Calculated properties

Task: estimate the r2SCAN+U result for Br6 Cd1 K1 Np1 (P-31c, #163).
Answer: μ_Np 3.78 μB

Task: estimate the r2SCAN result for Ce6 Cr1 S14 Si2 (P1, #1).
Answer: μ_Cr 3.30 μB

Task: estimate the r2SCAN+rVV10 result for Sb1 Te4 V1 (C2/m, #12).
Answer: μ_V 1.78 μB and μ_Sb 0.04 μB

Task: estimate the r2SCAN result for Al1 Ni2 V1 (P4/mmm, #123).
Answer: μ_Ni 0.45 μB and μ_V 1.23 μB

Task: estimate the r2SCAN result for Ni5 Zn1 (Cmmm, #65).
Answer: μ_Zn -0.04 μB

Q: What does r2SCAN give for Co1 La2 Mg1 (P4/mmm, #123)?
A: The μ_La is -0.14 μB, the μ_Mg is 0.11 μB and the μ_Co is 1.58 μB.

Q: What does r2SCAN+U+rVV10 give for Br4 Sn1 V1 (P2/m, #10)?
A: The μ_V is 2.61 μB.

Task: estimate the r2SCAN+U result for Mg1 Ni1 O6 Pu1 (C2/c, #15).
Answer: μ_Ni 0.97 μB and μ_Pu -1.11 μB

Q: What does r2SCAN give for Cu1 Mg2 Nb2 O8 (C2/c, #15)?
A: The μ_Cu is 0.70 μB.

Task: estimate the r2SCAN+rVV10 result for Hg2 Mn1 S6 Ti2 (C2/m, #12).
Answer: μ_Mn 2.88 μB and μ_Ti -0.08 μB

Q: What does r2SCAN give for Cs3AgCd2F9 (P-3m1)?
A: The μ_Ag is 0.53 μB.

Q: What does r2SCAN+rVV10 give for Pb4 Pu1 Te5 (I4/mmm, #139)?
A: The μ_Pu is 5.45 μB.

Task: estimate the r2SCAN+rVV10 result for Br1 Eu1 H2 O2 (P2_1/m, #11).
Answer: μ_Eu 6.02 μB and μ_Br -0.05 μB

Q: What does r2SCAN+U give for La4 Mn3 O12 Ti1 (P-1, #2)?
A: The μ_Ti is 0.07 μB.

Task: estimate the r2SCAN+U+rVV10 result for Ce1 Cl8 Co2 Rb1 (R-3, #148).
Answer: μ_Ce 1.01 μB and μ_Co 2.55 μB

Task: estimate the r2SCAN result for TaNi14Zn (P4/mmm).
Answer: μ_Ta -0.11 μB

Task: estimate the r2SCAN result for Fe2Pt (P63/mmc).
Answer: μ_Pt 0.38 μB

Task: estimate the r2SCAN result for BaCaGa (P4/nmm).
Answer: μ_Ba 0.06 μB, μ_Ca 0.08 μB and μ_Ga 0.33 μB

Task: estimate the r2SCAN result for Co1 Fe6 Ni2 Y3 (R-3m, #166).
Answer: μ_Fe 2.76 μB, μ_Co 1.67 μB and μ_Ni 0.69 μB

Task: estimate the r2SCAN result for Al1 Fe5 Zr4 (P4/mmm, #123).
Answer: μ_Al -0.10 μB

Task: estimate the r2SCAN result for C6 Cr1 Cs2 Fe1 N6 (Fm-3m, #225).
Answer: μ_Fe 0.06 μB and μ_Cr 1.59 μB

Task: estimate the r2SCAN result for Eu1 Na1 O8 Se2 (P-1, #2).
Answer: μ_Eu 5.99 μB

Task: estimate the r2SCAN+U result for Cd2 Fe2 O7 (Fd-3m, #227).
Answer: μ_Fe 2.87 μB

Q: What does r2SCAN give for Al2 In1 Sc9 (P4/mmm, #123)?
A: The μ_In is -0.07 μB and the μ_Al is -0.06 μB.